First-principles data

Ti-Nb-Mn compound Ti5NbMn4 (P4/mmm, tetragonal); r²SCAN; volume: 14.4 Å³/atom
YCoGa2 (Cmmm); r²SCAN; share of sunlight that a flat surface absorbs: 42 %; transmittance of daylight through a film 10 nm thick: 33 %; plasmonic quality −ε1/ε2 at 633 nm: 0.37; reflectance at 633 nm: 60 %
CaGeN (C2/m, monoclinic), temperature: 300; Boltzmann equation in r²SCAN (remark: without scattering by electrons); mean lattice thermal conductivity at 300 K by the Boltzmann equation in r2SCAN: 4.66 W/(m K); lattice thermal conductivity in r2SCAN at 300 K in the worst direction: 3.20 W/(m K); ratio of the best direction's lattice thermal conductivity to the worst's at 300 K by the Boltzmann equation in r2SCAN: 1.96
defect chalcopyrite CdGa2Se4, (100)-oriented surface; r²SCAN; surface energy: 0.49 J/m2
manganese cobalt germanide Mn2CoGe3 (Cmmm, orthorhombic); r²SCAN; volume: 14.8 Å³/atom
CuPt-ordered Ga0.5Al0.5As; HSE06+D3; static dielectric constant: 11.0
Ca2Ge3O8 (C2/m); r²SCAN; density: 4.66 g/cm³; energy above competing phases: 15 meV/atom; cohesive energy: 5.30 eV/atom
Y4Ga2O (Cmce); r²SCAN; formation energy: -1.32 eV/atom
beta-K2SO4-type Ba2O4Si; DD-r²SCANH with spin-orbit coupling; calculated band gap: 7.98 eV
Sc3Ni2Zn3 (Cmcm), spin-orbit: if heavy; r²SCAN; resistivity at 300 K of a square wire 8 nm wide in r2SCAN, with any correction for spin-orbit coupling: 45.8 μΩ cm
Cs2ZnSnTe4 (I-42m); r²SCAN+rVV10; density: 5.31 g/cm³; energy above competing phases: -6 meV/atom; cohesive energy: 2.89 eV/atom
Bi2S2Se (Pnma, orthorhombic); HSE06; net magnetic moment: 0.00 μB/atom
Sc-Rh-In compound Sc11Rh4In9 (Cmmm, orthorhombic), (110)-oriented surface; r²SCAN+rVV10; work function: 3.65 eV
iron germanide Fe13Ge2 (C2/m, monoclinic), wavelength: 633, thickness: 10; r²SCAN; mean absorption of a small sphere in water from 400 to 700 nm: 16.4 μm² per μm³; mean absorption of a small sphere in water from 700 to 1350 nm: 5.2 μm² per μm³; mean ε2 of the transitions between bands from 800 to 2500 nm: 40.7
sodium platinum telluride Na2PtTe2 (Cmc21, orthorhombic), gap: own, wavelength: 365, period: 100, width: 30, height: 150; Meep, on r²SCAN+rVV10; wire grid's extinction ratio at 365 nm: 18.9 dB; wire grid's transmittance at 365 nm: 68 %
tantalum rhenium silicide TaReSi (P-62m, hexagonal); r²SCAN+rVV10; bulk modulus: 281 GPa